Simulation summary

We ran r2SCAN, at 300 K with vibrations on Sr4Os6O19 in I23 and found that its mean atomic volume at T = 300 K (r²SCAN, lattice vibrations included) is 13.54 A^3/atom.
We ran HSE06 hybrid DFT on ScInS3 in I4_1/amd, #141 and found that its calculated energy band gap is 2.43 eV.